{"formula": "spinel zinc gallate", "case": "aluminum-on-zinc substitution, 1 out of 4", "xc": "DFT-PBE", "remark": "doubtful: it includes the strain energy of another functional's geometry", "substitution energy E_sub [eV]": -1.60}